compound	symmetry	system	theory	mean Cl–neighbor distance (6 nearest neighbors) [angstrom]
ordered InBr0.5Cl0.5	Pmmn, no. 59	m/n superlattice, m = 4, n = 4	PBEsol	3.154